First-principles data

TaMnFeGa intermetallic (F-43m) by r²SCAN → logarithmic derivative of the magnetic moment with respect to volume 0.99, B 154 GPa